With r²SCAN molecular dynamics, we obtain for the recoil ejection of H from the surface of hydrogen-modified silicon (100) (starting surface: clean, p(2×2) asymmetric dimers, amount added: 8.5 atoms/nm²) (single trajectory, topmost H bonded to 1 surface Si atom and given 3.702 eV of kinetic energy along the outward normal, 1.18 nm² supercell, T = 0 K) a gain in potential energy (at 2.13 fs) of 1.09 eV, a gain in potential energy (at 4.93 fs) of 2.45 eV, a gain in potential energy (at 9.1 fs) of 3.10 eV and a gain in potential energy (at 15.04 fs) of 3.37 eV.